Calculated properties

Within PBEsol, MgZnO2 (P3m1, no. 156) is found to have an E − E(P4/mmm) of 5.01 meV atom⁻¹.